Calculated properties

AuAg5 (110) (space group P4/mmm), 4.1 Å thick film
functional: r²SCAN+SOC
density of electronic states g(E) within roughly 0.2 eV on either side of the Fermi level: 0.262 states/eV per atom

Na2Li2RuO4 (space group C2/m), zinc atom occupying a lithium lattice site, 1/6 substitution
functional: HSE06
remark: not the ground state; doubtful
calculated maximum gap around the Fermi energy: 0.660 eV

SrRh2SiGe (space group I4mm), lead atom occupying a germanium lattice site, 1/5 substitution
functional: GAM
density of electronic states g(E) within roughly 0.4 eV on either side of the Fermi level: 0.400 states/eV per atom

As7P5Te12 (space group Cm)
functional: rVV10
calculated Eg: 0.00 eV

Ti2ZnAl3, film, in (100) orientation,, approximately 8 Å thick, indexed in the ordered unit cell, with Ga on the outermost Al sites
functional: PBEsol
electron work function: 4.20 eV

NbWGeSi3 (space group P4mm), neutral tungsten-on-niobium antisite, 24-atom cell, μi = μi(pure element)
functional: HSE06
remark: doubtful: it includes the strain energy of another functional's geometry
formation enthalpy: 0.76 eV

In3AlAs2Sb2 (space group P3m1), Te substituting for Sb (site 2 of 2), 1 in 8
functional: PBEsol
remark: doubtful
energy of substitution: -0.05 eV

TaMo11Ir4 (space group P1), middle pair
functional: r²SCAN+rVV10
density of electronic states g(E) within roughly 0.4 eV on either side of the Fermi level: 0.964 states/eV per atom

Y4InSnC2 (space group P-6m2), Ge substituting for In, 1 in 4
functional: LDA
density of electronic states g(E) within roughly 0.4 eV on either side of the Fermi level: 0.504 states/eV per atom

HfSn2PtSe8, two-dimensional structure
functional: BEEF-vdW
electron affinity: 5.10 eV

Na6CrFeSi2C2O14 (space group Pm)
functional: r²SCAN
remark: not the ground state
magnetic moment: 0.31 μ_B/atom

Bi3InS6 (space group Cm), iodine atom occupying a sulfur lattice site (site 3 of 6), 1/18 substitution
functional: HSE06+D3(BJ)
remark: doubtful: it includes the strain energy of another functional's geometry
energy of substitution: 0.71 eV

Sr2Ag4Te3S (space group Amm2)
functional: LDA
remark: doubtful: it includes the strain energy of another functional's geometry
ΔE_mix vs. I4/mmm SrAg2Te2 and I4/mmm SrAg2S2: 23.98 meV atom⁻¹

YRhPtSi2 (space group I-4m2), neutral silicon monovacancy, 25-atom cell, μi = μi(pure element)
functional: SevenNet-l3i5 (machine-learned potential)
formation enthalpy: 1.93 eV

Zr2TiS6, neutral sulfur monovacancy (next to 2 Ti and 1 Zr) in a sheet, simulation box of 27 atoms
functional: HISS
M_tot per cell: 2 Bohr magnetons
largest atomic spin magnetic moment: 0.792 Bohr magnetons

ordered Cd0.2Zn0.8S (100) (space group Imm2), 5.8 Å thick film
functional: r²SCAN
specific surface energy: 0.55 J/m2

Li2O (space group P42/mnm), (001) surface, 18.4 Å film
functional: HSE06
specific surface energy: 1.24 J/m2

MgLaY (space group I4mm), cadmium atom occupying a magnesium lattice site, 1/9 substitution
functional: r²SCAN+SOC
density of electronic states g(E) within roughly 0.4 eV on either side of the Fermi level: 1.166 states/eV per atom

ordered Rb0.2K0.8F (010) (space group C2/m), 7.6 Å thick film
functional: HSE06
calculated Eg: 6.28 eV

V2Mn3Ru3 (space group R3m), neutral Mn vacancy (next to 3 Mn, 5 Ru and 6 V), 32-atom cell
functional: r²SCAN
remark: doubtful
density of electronic states g(E) within roughly 0.4 eV on either side of the Fermi level: 0.788 states/eV per atom
spin polarisation in the vicinity of the Fermi level: 9.91 %
M_tot per cell: 40.07 Bohr magnetons
largest atomic spin magnetic moment: 3.813 Bohr magnetons

Hf4CuSi (space group P4/mcc), niobium atom occupying a hafnium lattice site, 1/16 substitution
functional: PET-OMat-S (machine-learned potential)
energy of substitution: 0.18 eV

Mo2Rh2Pt5 (space group C2/m)
functional: optB88-vdW
calculated Eg: 0.00 eV

MgGa2SnN4 (space group Pmm2)
functional: PBEsol
V/N: 12.6 Å³ per atom

Ti5Si (space group Cmmm)
functional: PBEsol
remark: doubtful: it relaxed to a cell whose proportions differ from the given one's by over 8%
formation enthalpy: -0.31 eV atom⁻¹